Calculated properties

When triclinic TaRbSI₃Cl in P1, No. 1 is calculated with DFT (PBEsol) (remark: doubtful: the cell and its end members may not have kept one structure), the energy of mixing from RbTaSCl4 and RbTaSI4 in the C2 structure is 9.010 meV/atom. We ran PET-OMAD-S (machine-learned potential) on monoclinic TaRbSI₂Cl₂ in C2, No. 5 (remark: doubtful: the cell and its end members may not have kept one structure) and found that its energy of mixing from RbTaSCl4 and RbTaSI4 in the C2 structure is 5.260 meV/atom.